{"formula": "Ba₂CdO₆H₆", "sg": "No. 14", "xc": "r2SCAN meta-GGA", "distance to the next valence band [eV]": 0.03}
{"formula": "NaOsH2Cl8", "sg": "C2/m", "xc": "r2SCAN+rVV10 shifted to the HSE06 gap", "refractive index at 589 nm (along c)": 2.12, "refractive index at 589 nm (along b)": 2.25, "refractive index at 589 nm (perpendicular to the bc plane)": 2.41}